Calculated properties

Compound; Symmetry; Method; Result
BaAl2C2; P21/m; DFT-r2SCAN; "density 4.38 g/cm³; energy above competing phases 42 meV/atom; cohesive energy 5.07 eV/atom"
Ba2Y3Ge4; Pnma; DFT-r2SCAN; "density 5.48 g/cm³; energy above competing phases 36 meV/atom; cohesive energy 4.40 eV/atom; states at Fermi level 0.26 per eV per atom"
Zr₃GaC₂Sb; R3m, No. 160; DFT-PBEsol; "density 7.00 g/cm³; energy above competing phases 75 meV/atom; states at Fermi level 0.31 per eV per atom"
CuHg₂AlTe₄; Pmn2₁, No. 31; r2SCAN+rVV10; magnetic moment 0.00 μB/atom